Simulation summary

| compound | space group | system | functional | direction-averaged surface stress (tensile positive) [N/m] |
|---|---|---|---|---|
| TiFeSi (011) surface | Amm2 | top layer Ti, then Si | r²SCAN | 2.3 |
| TiVO3 | R-3 | (0001) surface, ending in V over 3 O | r2SCAN+U | -1.2 |
| Tl₂AlF₅ (100) surface | Cmcm | top layer a half layer of Tl, then F | r²SCAN | 0.3 |
| rock-salt DySb (110) surface | - | top layer a half layer of DySb, then DySb | r2SCAN+rVV10 | 0.6 |